crystal & case & theory & shortest bond from adsorbate N to surface Ru [Å] & longest C-C bond length within the adsorbate [Å] & C-N bond length within the adsorbate [Å] \\
\hline
(CH$_{3}$)$_{3}$CNH$_{2}$ adsorbate on Ru(0001) with a preadsorbed chd density of 1.9 nm⁻² & 1.59 nm² cell, chd: 1,3-cyclohexadiene & rev-vdW-DF2 & 2.25 & 1.54 & 1.50 \\